* Ga6 La1 Y2 (space group P-31m), neutral lanthanum on the yttrium site, 27-atom cell: HSE12s DOS within ~0.4 eV of E<sub>F</sub> 0.371 states/eV per atom
* Al2 Co1 Ru1 (space group Pmm2), neutral vacancy on the aluminum sublattice (next to 6 Al, 2 Co and 6 Ru), 24-atom cell: HSE06 hybrid DFT DOS within ~0.4 eV of E<sub>F</sub> 0.423 states/eV per atom
* Al1 Au6 Y1 (space group C2/m), neutral gold on the yttrium site, 32-atom cell: HSE12 DOS within ~0.4 eV of E<sub>F</sub> 0.254 states/eV per atom
* TiRhPtPd (space group P-1): HISS+SOC DOS within ~0.4 eV of E<sub>F</sub> 0.485 states/eV per atom
* Ga1 Pd2 Y1 (space group Pnma): DFT (PBEsol) DOS within ~0.4 eV of E<sub>F</sub> 0.503 states/eV per atom
* Co1 Pd2 Ti3 (space group P4/mmm): r2SCAN meta-GGA (remark: doubtful: it relaxed to a cell whose proportions differ from the given one's by over 8%) DOS within ~0.4 eV of E<sub>F</sub> 0.893 states/eV per atom, DOS spin polarization near E<sub>F</sub> 26.51 %, largest single-site spin moment (m<sub>max</sub>) 1.461 Bohr magnetons
* Ca5 S8 Y3 (space group R-3m), lead substitutional on calcium (site 1 of 3), 1 in 10: r2SCAN meta-GGA DOS within ~0.4 eV of E<sub>F</sub> 0.273 states/eV per atom
* Al1 Cu3 Ti4 (space group P4mm), hafnium substitutional on titanium (site 2 of 4), 1 in 16: r2SCAN+SOC DOS within ~0.4 eV of E<sub>F</sub> 0.508 states/eV per atom